DFT results

Formula; Space group; Case; Theory; Remark; Result
abstraction reaction Al(C2H5)3 + Br → Al(CH3CH)(C2H5)2 + HBr in the gas phase; -; -; PW6B95-D3(BJ)//ωB97X-D3(BJ); -; reaction enthalpy ΔH_r (298 K) 19.8 kJ/mol
free-standing HfO2 slab (parent phase: polar orthorhombic Pca21, orientation: (001), cation layers: 6); -; polar axis along c, 1×2 supercell, positive face with 2 added OH⁻ and negative face with 2 added H⁺, 1 substitutional Al on Hf and 1 substitutional F on O per 52 Å² cell, dopants in the middle layers; r²SCAN+rVV10; not checked against measurements; "shortest interatomic distance between Al and F 3.87 Å; mean per-bond change in bond vector at large distances from the dopants 0.13 Å"
trigonal ditungsten carbide (W2C); P-31m; diffusion of interstitial Na; r²SCAN; not checked against measurements; "migration barrier within the (001) plane 1.47 eV; 3D migration barrier 2.78 eV; transition-state solution energy of Na, highest saddle, vs. elemental bulk Na 7.74 eV"
Ge(100)-2×1 surface saturated with H–Ge–Ge–OH dimers, all oriented the same way within a row; -; Mo atom (bonded to 2 O and 2 Cl, and to O of the surface) of intact adsorbed MoO2Cl2, adsorption density 0.78 nm⁻²; HSE06 ΔSCF on r²SCAN+rVV10 geometries; "not checked against measurements; less sure, as electrons probably drifted into a level that the hole pulls down; less sure for a transition metal in a compound"; Mo 3d5/2 XPS chemical shift vs. Mo bonded to 2 O and 2 Cl in MoO2Cl2 vapor -3.29 eV